Computed values

Task: estimate the PBEsol result for ordered Ta₀.₅Nb₀.₅O₂F (space group P4/mmm) (superlattice with a 1 + 1 repeat).
Answer: enthalpy of formation -2.86 eV atom⁻¹